DFT results

| formula | symmetry | functional | real relative permittivity (n² − k²) at 633 nm | optical dielectric constant (imaginary part, 633 nm) |
|---|---|---|---|---|
| Ni3Ge | Pmmn | DFT-r2SCAN | -6.2 | 18 |
| Ta₂W₄Mo | R3̄m | DFT-r2SCAN | -1.0 | 26 |
| Sc₂MnAg | P4/mmm | DFT-r2SCAN | -3.1 | 10 |
| Ta₂W₅Mo | Pbam | DFT-r2SCAN | -2.9 | 23 |
| V6IrPt | Pm-3 | DFT-r2SCAN | -8.1 | 41 |
| LaYCuAg | P4mm | DFT-r2SCAN | -4.0 | 11 |
| Hf2Zr3Rh | Cmmm | DFT-r2SCAN | -5.7 | 21 |
| SrAg₂Al | Pnma | DFT-r2SCAN | -7.7 | 20 |